Simulation summary

compound; symmetry; system; theory; remark; result
beta-trisilicon tetranitride; -; B_Si center, Cs-symmetric defect, net charge 0; HSE06 at r²SCAN's lattice; -; mean B–N distance over 3 neighbors of the defect B atom in a 84-site cell with one k-point 1.577 Å
crystalline HgBr2; -; molecular crystal, space group Cmc21, 2 formula units per primitive cell; rev-vdW-DF2; "this method missed its lab check on differences between like compounds; probably too high, as the crystal has no thermal expansion or disorder"; molar entropy of sublimation at T = 298 K and p = 1 bar 151 J/(mol K)
amorphous 1:3:6 indium-gallium-zinc oxide; -; "Zn atom (neighbours O at 1.92, 1.97 and 1.99 Å; H at 1.79 Å; nearest metal Zn at 2.88 Å; 1.79 Å from the defect) at an O vacancy holding one H (charge +1; as H on metal; the missing O was bonded to 1 In and 2 Zn; nearest metals Zn at 1.9 Å, In at 2.1 Å, Zn at 2.4 Å, Zn at 3.0 Å and Zn at 3.0 Å)"; r²SCAN ΔSCF; "not checked against measurements; a learned potential made the glass; without the cell's charged background, about 0.2 eV higher per unit of positive charge"; Zn 2p chemical shift in binding energy, referenced to the average of all Zn sites in the defect-free film 0.50 eV
SiClI3/NiSi(111) with mixed Ni/Si termination; -; -; rev-vdW-DF2; -; "minimum adsorbate–surface I–Si distance 3.08 Å; Cl–Si bond length in the adsorbate 2.05 Å; maximum Si–I bond distance in the adsorbate 2.52 Å"
gaseous RhCp(SMe2); -; name: (cyclopentadienyl)(dimethyl sulfide)rhodium; binary-encounter-Bethe (BEB) theory on Hartree-Fock orbitals with an ωB97M-V threshold; "not checked against measurements; Hartree-Fock's electronic state may differ from DFT's; a ground state's spin is unsure"; "total ionisation cross section σ_ion for 8 eV electrons 0.548 Å²; total ionisation cross section σ_ion for 10 eV electrons 1.60 Å²; total ionisation cross section σ_ion for 12 eV electrons 3.10 Å²; total ionisation cross section σ_ion for 15 eV electrons 5.76 Å²; total ionisation cross section σ_ion for 20 eV electrons 11.1 Å²; total ionisation cross section σ_ion for 30 eV electrons 19.0 Å²"
CF3COOH adsorbed on bare θ-TaN(0001), ending in Ta; -; coverage 1.12 per nm², intact; r²SCAN+rVV10; "this method missed its lab check; the surface is metastable, as it has a lower form; at best metastable, as a reacted form is lower in r2SCAN+rVV10"; Ead (negative values indicate attraction to the surface) -3.12 eV
CH3NH2/NiAl(110) with mixed Al/Ni termination; -; -; detailed balance with unit sticking on rev-vdW-DF2; this method missed its lab check on binding energies; "log10(k_des/s⁻¹) at 200 °C 5.9; log10(k_des/s⁻¹) at 300 °C 7.7; log10(k_des/s⁻¹) at 400 °C 8.9"
OH⁻ + Ti(OH)2 fragmentation channel in DEA to gaseous Ti(OH)3; -; -; ωB97M-V//ωB97X-D3(BJ); not checked against measurements; thermodynamic energy threshold E_thr at 0 K 3.35 eV
180° domain wall of (010) orientation in ZrO2 in its polar orthorhombic Pca2_1 structure; -; Pbca-like wall (tetragonal pattern reversed, polar layers in register), +2% biaxial strain across the polar axis; HSE06 on r²SCAN+rVV10 geometries; not checked against measurements; "calculated band-gap energy (of a single domain, on the supercell's k-mesh) 5.53 eV; calculated band-gap energy (with the walls, on the supercell's k-mesh) 5.37 eV; valence-band edge shift with respect to the single domain -0.01 eV; ΔEc relative to a single domain -0.17 eV"
gaseous AlHPh; -; name: hydrido(phenyl)aluminium; B2GP-PLYP-D3(BJ)//ωB97X-D3(BJ); not checked against measurements; "IE_v 7.26 eV; adiabatic ionization potential 6.40 eV; vertical first electron affinity 0.70 eV; adiabatic electron affinity (AEA) 1.11 eV; vertical detachment energy of the anion 1.43 eV"
fluorine interstitial (F_i) in a-In-Ga-Zn-O with In:Ga:Zn = 3:1:1; -; fluoride site at q = -1, F–In bond lengths 2.15 and 2.27 Å, Fermi level at the CBM, referenced to ½F2; HISS; "a learned potential made the glass; not checked against measurements; one site in one model"; E_form, charge state -1 -3.78 eV
gas-phase dissociative ionization e⁻ + ZnMe(Me-amd) → ZnMe + Me-amd⁺ (rearranged) + 2 e⁻; -; Me-amd: N,N'-dimethylacetamidinato; ωB97M-V//ωB97X-D3(BJ); not checked against measurements; thermodynamic energy threshold E_thr at 0 K 11.84 eV
polar orthorhombic HfO2 with C substituting for 3.12% of the cations; -; zero external stress, one special quasi-random Hf31CO64 cell, domain-wall-free switching with interchange of the spacer and polar layers; HSE06 on r²SCAN+rVV10 geometries; "not checked against measurements; may be too low, as this method's own top may lie elsewhere"; polarization switching barrier 64.2 meV per formula unit
Ru(0001), with a quarter layer of O in hcp hollows (2×2); -; "C atom (bonded to H, 2 C and Co; one of 9 alike) of intact adsorbed CoCp2, coverage 0.99 per nm²"; r²SCAN ΔSCF on r²SCAN+rVV10 geometries; not checked against measurements; initial-state C 1s binding energy shift (vs. C bound to 4 H in gaseous CH4, work function of the adsorbate-free surface added) 3.57 eV
reaction SiH2Cl2* → SiH2Cl* + Cl* on Si-terminated C54-TiSi2(111) precovered with 10.3 Cl per nm²; -; 1.36 nm² of surface per periodic cell; r²SCAN+rVV10//rev-vdW-DF2; "the same calculation in rev-vdW-DF2 missed its lab check on clean surfaces' barriers; the layer has a lower arrangement that the search missed; the surface itself rearranges; counts from the reactant's rearranged layer; may include a further rebuilding of the surface; only an estimate, as no saddle converged"; TS energy vs. gas-phase reactant 3.07 eV
amorphous SiO2 with 4.1 OH per 100 Å² of surface; -; "reaction Mo(cht)(CO)3 → Mo(cht)(CO)2* + CO (Mo(cht)(CO)3 = tricarbonyl(cycloheptatriene)molybdenum) at a full inhibitor layer of butylphosphonic acid (bound by BuPO3H2 + OH* → PC4H10O3* + H2O; 3.4 per nm²), cell footprint 1.45 nm², gas pressure set to 10 Pa"; transition-state theory on ωB97M-V//r²SCAN+rVV10; "not checked against measurements; from a constrained structure, not a true saddle; one patch of a glass that a learned potential made; the slab has a lower form; with estimated vibrations"; log k (base 10, k in s⁻¹) for the surface reaction from the adsorbed state at 250 °C -17.6
gas-phase ligand exchange IrCp(CO)2 + AlCl3 → IrCl(CO)2 + AlCpCl2; -; -; PBE0-D3(BJ)//ωB97X-D3(BJ); "not checked against measurements; one step's saddle wasn't found in DFT"; TS enthalpy at 298 K relative to separated reactants (singlet pathway, step 2 of 2) 17.5 kJ/mol
clean TiN(100) surface; -; "reaction WF6 → WF5* + F* at a full inhibitor layer of acetic acid (bound by AcOH → C2H3O2* + ½ H2; 5.6 per nm²), cell footprint 1.78 nm², gas pressure set to 10 Pa"; transition-state theory on rev-vdW-DF2//r²SCAN+rVV10; "not checked against measurements; from a constrained structure, not a true saddle; other bonds change too; the inhibitors move aside, over an unknown barrier; with estimated vibrations"; log10(k_rev/s⁻¹) at 400 °C 7.1
indium gallium oxide (amorphous, 1 In per 1 Ga); -; "O atom (bonded to 1 In and 3 Ga; 1.80 Å from the defect) at an O vacancy holding two H (charge +2; as one H on metal and a hydroxyl; the missing O was bonded to 1 In and 2 Ga; nearest metals Ga at 1.6 Å, In at 2.1 Å, Ga at 2.7 Å, Ga at 3.0 Å and In at 3.2 Å)"; r2SCAN; "such values missed their lab check; a learned potential made the glass"; "¹⁷O quadrupolar coupling constant C_Q -3.85 MHz; electric field gradient asymmetry parameter 0.23"
adsorbate-free InP(001) in the 2×4 mixed-dimer structure; -; neutral C atom on P's site, cell cross-section 2.77 nm² parallel to the surface; HSE06-D3(BJ)//r²SCAN+rVV10; "r2SCAN+rVV10 missed its lab check; a carrier lies partly on the slab's underside; includes a rearrangement of the surface; its electronic state is in doubt"; segregation energy from the seventh atomic layer to the top atomic layer (negative if favourable) 0.16 eV
the aqueous oxidation of the Ge-Ge bond of GeH2(GeH3)-GeH3 (a cluster model of germanium) by H2SO5; -; 3 further explicit waters, etchant at 1 mol/L, its parts already together, one-step oxidation; ωB97M-V/C-PCM//B3LYP-D4; "this method missed its lab check; B3LYP-D4 and ωB97M-V disagree, so the saddle may be misplaced; probably too high, as this functional overestimates saddles with a long O-O bond; ωB97M-V's barriers for Ge and SiGe are far above those from measured etch rates"; "Gibbs free energy barrier at 25 °C (largest rise from the reactants or any preceding minimum) 163.7 kJ/mol; log10 of the pseudo-first-order Eyring rate constant per bond in s⁻¹ at 25 °C and 1 mol/L preassociated etchant -15.9"
zinc-blende InP; F-43m; vacancy on P's site, charge +1; r²SCAN + T-matrix; "not checked against measurements; the defect's scattering is probably a little low; a weak resonance can come from the cell's size; a lower structure may have been missed; this charge state may not be the stable one"; resonance frequency for phonon scattering 1.0 THz
amorphous InGaZnO4 (cooled at 270 K/ps); -; "O atom (neighbours Ga at 1.85 Å (which has 4 O), In at 2.11 Å (5 O), In at 2.21 Å (6 O); 2.43 Å from the defect) at interstitial H (charge 0; as H on metal; nearest metals Zn at 1.7 Å, In at 2.1 Å, Ga at 2.7 Å, Zn at 2.8 Å and Ga at 3.0 Å)"; r2SCAN; "a learned potential made the glass; the structure isn't a minimum in HSE06; this form is never the stable one in HSE06"; "isotropic component of the ¹⁷O hyperfine tensor -24.9 MHz; smallest-magnitude principal value of the ¹⁷O hyperfine tensor 1.8 MHz; principal value of A(¹⁷O) with the second-largest magnitude 2.1 MHz; ¹⁷O hyperfine tensor eigenvalue of greatest magnitude -78.6 MHz"
indium gallium oxide (amorphous, 1 In per 2 Ga); -; "O atom (of a hydroxyl; neighbours In at 2.13 Å (which has 6 O), In at 2.17 Å (6 O); H at 0.980 Å; 0.98 Å from the defect) at interstitial H (charge +1; as a hydroxyl; nearest metals Ga at 2.4 Å, In at 2.5 Å, Ga at 2.6 Å, In at 2.7 Å and Ga at 2.8 Å)"; LAK on r²SCAN geometries; "such values missed their lab check; a learned potential made the glass; the sign means little, as η is near 1"; "¹⁷O quadrupolar coupling constant C_Q 6.16 MHz; electric field gradient asymmetry parameter 0.93"